DFT results

## Ni2Si4Y3 (C2/m)
DFT-r2SCAN results
reflectance at 450 nm: 35 %
reflectance at 550 nm: 38 %
reflectance at 633 nm: 47 %
reflectance at 650 nm: 49 %

## AgMg2Rh (Fm-3m)
DFT-r2SCAN results
reflectance at 450 nm: 44 %
reflectance at 550 nm: 58 %
reflectance at 633 nm: 67 %
reflectance at 650 nm: 68 %